Computed values

At the r2SCAN+rVV10 level, melt-quenched amorphous silicon boron oxynitride (Si₀.₇₇B₀.₂₃O₀.₇₅₄N₀.₇₅₄) (remark: a learned potential made the glass) shows a harmonic cV at 100 K of 0.211 kJ/(kg K), a harmonic cV at 150 K of 0.366 kJ/(kg K), a harmonic cV at 200 K of 0.506 kJ/(kg K), a harmonic cV at 250 K of 0.629 kJ/(kg K), a harmonic cV at room temperature of 0.735 kJ/(kg K) and a harmonic cV at 400 K of 0.898 kJ/(kg K).